| Crystal | System | Method | d(H–Zn) for the 2 closest Zn neighboring H or its starting site [Å] | H–Zn bond-stretching force constant k (2 closest Zn among the neighbours of H and of its original site) [eV/Å²] | Hydrogen–zinc separation for the 3rd to 4th closest Zn atoms in the combined coordination environment of H and its starting site [Å] | k_stretch(H–Zn) for the 3rd–4th closest Zn to H among those adjacent to it or to its initial site [eV/Å²] |
|---|---|---|---|---|---|---|
| cubic ZnTe | H_{Te}, charge state +1, H relaxed off-center, resembling an interstitial–vacancy pair | PBEsol | 1.78 | 1.9 | 3.96 | -0.1 |